First-principles data

r²SCAN run on Ba14SrPd [Amm2] finished: number of 5p electrons per barium atom in filled states = 6.0, occupied Ba 5p band center relative to the Fermi level = -14.75 eV, number of 4d electrons per palladium atom in filled states = 9.7, occupied Pd 4d band center relative to the Fermi level = -2.60 eV
r²SCAN run on Li3MgHg2 [P-3m1] finished: number of 5d electrons per mercury atom in filled states = 10, occupied Hg 5d band center relative to the Fermi level = -7.65 eV
r2SCAN+rVV10 run on C17H13N3OS [P2_1/m] finished: number of 2p electrons per nitrogen atom in filled states = 3.4, mean energy of the filled nitrogen 2p states measured from the valence band edge = -4.69 eV, number of 3p electrons per sulfur atom in filled states = 3.7, mean energy of the filled sulfur 3p states measured from the valence band edge = -4.77 eV
r2SCAN+rVV10 run on C9H10BrIO [P-1] finished: number of 5p electrons per iodine atom in filled states = 3.9, mean energy of the filled iodine 5p states measured from the valence band edge = -3.39 eV, number of 4p electrons per bromine atom in filled states = 5.4, mean energy of the filled bromine 4p states measured from the valence band edge = -1.43 eV
r²SCAN run on LaYRhPt [Amm2] finished: number of 5d electrons per lanthanum atom in filled states = 2.2, occupied La 5d band center relative to the Fermi level = -2.66 eV, number of 4f electrons per lanthanum atom in filled states = 0.2, occupied La 4f band center relative to the Fermi level = -2.17 eV, number of 4d electrons per yttrium atom in filled states = 1.8, occupied Y 4d band center relative to the Fermi level = -2.43 eV
r²SCAN run on Sr2Au2Ga [C2/c] finished: number of 5d electrons per gold atom in filled states = 9.8, occupied Au 5d band center relative to the Fermi level = -4.81 eV, number of 4s electrons per gallium atom in filled states = 1.6, occupied Ga 4s band center relative to the Fermi level = -6.01 eV, number of 4p electrons per gallium atom in filled states = 3.0, occupied Ga 4p band center relative to the Fermi level = -2.17 eV
r²SCAN run on Ba2CuSi [Amm2] finished: number of 5p electrons per barium atom in filled states = 6.0, occupied Ba 5p band center relative to the Fermi level = -14.30 eV, number of 3d electrons per copper atom in filled states = 9.8, occupied Cu 3d band center relative to the Fermi level = -3.25 eV, number of 3p electrons per silicon atom in filled states = 4.1, occupied Si 3p band center relative to the Fermi level = -2.00 eV
r²SCAN run on Zr2MnB2 [P4/mbm] finished: number of 4d electrons per zirconium atom in filled states = 3.0, occupied Zr 4d band center relative to the Fermi level = -2.42 eV, number of 3d electrons per manganese atom in filled states = 5.6, occupied Mn 3d band center relative to the Fermi level = -2.59 eV, number of 2p electrons per boron atom in filled states = 2.6, occupied B 2p band center relative to the Fermi level = -2.85 eV
r2SCAN+rVV10 run on C13H18N4O3S [P-1] finished: number of 2p electrons per nitrogen atom in filled states = 3.3, mean energy of the filled nitrogen 2p states measured from the valence band edge = -6.41 eV, number of 3p electrons per sulfur atom in filled states = 4.4, mean energy of the filled sulfur 3p states measured from the valence band edge = -2.10 eV
r²SCAN run on Ba3Au2Sn3 [Cmcm] finished: number of 5p electrons per tin atom in filled states = 3.5, occupied Sn 5p band center relative to the Fermi level = -1.70 eV
r²SCAN run on Sr2Ni2AsP [P-6m2] finished: number of 3d electrons per nickel atom in filled states = 9.0, occupied Ni 3d band center relative to the Fermi level = -1.47 eV, number of 4s electrons per arsenic atom in filled states = 1.7, occupied As 4s band center relative to the Fermi level = -11.01 eV, number of 4p electrons per arsenic atom in filled states = 4.4, occupied As 4p band center relative to the Fermi level = -3.03 eV
r²SCAN run on Pd2NiGa [Fmmm] finished: number of 4d electrons per palladium atom in filled states = 9.3, occupied Pd 4d band center relative to the Fermi level = -3.24 eV, number of 3d electrons per nickel atom in filled states = 8.8, occupied Ni 3d band center relative to the Fermi level = -1.49 eV, number of 4s electrons per gallium atom in filled states = 1.2, occupied Ga 4s band center relative to the Fermi level = -7.09 eV
r²SCAN run on Tb2CuGe6 [Amm2] finished: number of 4p electrons per germanium atom in filled states = 2.7, occupied Ge 4p band center relative to the Fermi level = -3.52 eV
r2SCAN+U run on kagome-staircase Ni3V2O8 finished: number of 3d electrons per nickel atom in filled states = 8.2, mean energy of the filled nickel 3d states measured from the valence band edge = -2.59 eV, number of 3d electrons per vanadium atom in filled states = 2.9, mean energy of the filled vanadium 3d states measured from the valence band edge = -3.55 eV, number of 2p electrons per oxygen atom in filled states = 4.9, mean energy of the filled oxygen 2p states measured from the valence band edge = -2.95 eV
r²SCAN run on Pd6ZnAl [P4/mmm] finished: number of 4d electrons per palladium atom in filled states = 9.4, occupied Pd 4d band center relative to the Fermi level = -2.73 eV, number of 3d electrons per zinc atom in filled states = 10, occupied Zn 3d band center relative to the Fermi level = -6.93 eV, number of 3p electrons per aluminum atom in filled states = 2.0, occupied Al 3p band center relative to the Fermi level = -3.86 eV
r²SCAN run on Sr4Ir2Ga3 [C2/m] finished: number of 5d electrons per iridium atom in filled states = 8.3, occupied Ir 5d band center relative to the Fermi level = -2.42 eV, number of 4s electrons per gallium atom in filled states = 1.4, occupied Ga 4s band center relative to the Fermi level = -6.31 eV, number of 4p electrons per gallium atom in filled states = 2.6, occupied Ga 4p band center relative to the Fermi level = -2.44 eV
r2SCAN+rVV10 run on KAgZrTeSe2 [P2_1/m] finished: number of 3p electrons per potassium atom in filled states = 6.0, occupied K 3p band center relative to the Fermi level = -14.65 eV, number of 4d electrons per silver atom in filled states = 9.8, occupied Ag 4d band center relative to the Fermi level = -4.97 eV, number of 4d electrons per zirconium atom in filled states = 2.7, number of 5s electrons per tellurium atom in filled states = 1.8
r2SCAN+U run on ZnFeGeO4 [P4_122] finished: number of 4p electrons per germanium atom in filled states = 0.9, mean energy of the filled germanium 4p states measured from the valence band edge = -6.30 eV, number of 2p electrons per oxygen atom in filled states = 5.2, mean energy of the filled oxygen 2p states measured from the valence band edge = -4.42 eV
r2SCAN+U run on Bi2CuTiO6 [P2_1/c] finished: number of 3d electrons per titanium atom in filled states = 1.9, mean energy of the filled titanium 3d states measured from the valence band edge = -3.68 eV, number of 2p electrons per oxygen atom in filled states = 5.0, mean energy of the filled oxygen 2p states measured from the valence band edge = -3.01 eV
r2SCAN+rVV10 run on CsReH2Br8 [C2/m] finished: number of 5p electrons per cesium atom in filled states = 6.0, occupied Cs 5p band center relative to the Fermi level = -7.38 eV, number of 5d electrons per rhenium atom in filled states = 5.1, occupied Re 5d band center relative to the Fermi level = -3.35 eV, number of 1s electrons per hydrogen atom in filled states = 0.6, occupied H 1s band center relative to the Fermi level = -5.73 eV
r2SCAN+rVV10 run on C14H10Cl4Fe2N8 [P2_1/c] finished: number of 1s electrons per hydrogen atom in filled states = 0.6, mean energy of the filled hydrogen 1s states measured from the valence band edge = -7.45 eV, number of 3p electrons per chlorine atom in filled states = 5.6, mean energy of the filled chlorine 3p states measured from the valence band edge = -3.79 eV
r²SCAN run on Ho2Rh3Sn5 [Cmc2_1] finished: number of 5p electrons per tin atom in filled states = 2.6, occupied Sn 5p band center relative to the Fermi level = -3.20 eV
r²SCAN run on Ba2Ni2Ga [C2/c] finished: number of 4p electrons per gallium atom in filled states = 2.9, occupied Ga 4p band center relative to the Fermi level = -2.21 eV
r²SCAN run on Tl3RhO6 [R-3] finished: number of 6s electrons per thallium atom in filled states = 0.9, occupied Tl 6s band center relative to the Fermi level = -5.71 eV, number of 6p electrons per thallium atom in filled states = 0.7, occupied Tl 6p band center relative to the Fermi level = -3.99 eV, number of 4d electrons per rhodium atom in filled states = 7.1, occupied Rh 4d band center relative to the Fermi level = -2.30 eV
r²SCAN run on Sc6Ir5Au [Cmmm] finished: number of 3d electrons per scandium atom in filled states = 1.9, occupied Sc 3d band center relative to the Fermi level = -3.02 eV, number of 5d electrons per iridium atom in filled states = 8.1, occupied Ir 5d band center relative to the Fermi level = -3.09 eV, number of 5d electrons per gold atom in filled states = 9.5, occupied Au 5d band center relative to the Fermi level = -5.68 eV
r2SCAN+U run on Ga2CrSbO8 [Cmmm] finished: number of 5s electrons per antimony atom in filled states = 0.7, mean energy of the filled antimony 5s states measured from the valence band edge = -8.36 eV, number of 5p electrons per antimony atom in filled states = 1.0, mean energy of the filled antimony 5p states measured from the valence band edge = -5.08 eV, number of 2p electrons per oxygen atom in filled states = 4.9, mean energy of the filled oxygen 2p states measured from the valence band edge = -2.96 eV
r²SCAN run on Cu2Au4Zn5 [P2/m] finished: number of 3d electrons per copper atom in filled states = 9.8, occupied Cu 3d band center relative to the Fermi level = -2.79 eV, number of 5d electrons per gold atom in filled states = 9.8, occupied Au 5d band center relative to the Fermi level = -5.24 eV, number of 3d electrons per zinc atom in filled states = 10, occupied Zn 3d band center relative to the Fermi level = -7.76 eV
r²SCAN run on Pd2Te [I4/mmm] finished: number of 4d electrons per palladium atom in filled states = 9.3, occupied Pd 4d band center relative to the Fermi level = -2.78 eV, number of 5s electrons per tellurium atom in filled states = 1.8, occupied Te 5s band center relative to the Fermi level = -12.18 eV, number of 5p electrons per tellurium atom in filled states = 4.0, occupied Te 5p band center relative to the Fermi level = -4.67 eV
r2SCAN+rVV10 run on CsPmSnS3 [P2_1/m] finished: number of 3p electrons per sulfur atom in filled states = 4.8, mean energy of the filled sulfur 3p states measured from the valence band edge = -2.41 eV
r²SCAN run on BaSrPd2In2 [P-3m1] finished: number of 5p electrons per indium atom in filled states = 2.3, occupied In 5p band center relative to the Fermi level = -1.87 eV
r²SCAN run on Ba3PdSn2O9 [P-3m1] finished: number of 5p electrons per tin atom in filled states = 0.9, mean energy of the filled tin 5p states measured from the valence band edge = -4.30 eV, number of 2p electrons per oxygen atom in filled states = 5.2, mean energy of the filled oxygen 2p states measured from the valence band edge = -2.00 eV
r2SCAN+rVV10 run on Tl2SmErSe4 [P2/m] finished: number of 6s electrons per thallium atom in filled states = 1.9, mean energy of the filled thallium 6s states measured from the valence band edge = -4.98 eV, number of 6p electrons per thallium atom in filled states = 0.9, number of 5d electrons per samarium atom in filled states = 1.8, number of 5d electrons per erbium atom in filled states = 1.8, number of 4p electrons per selenium atom in filled states = 4.6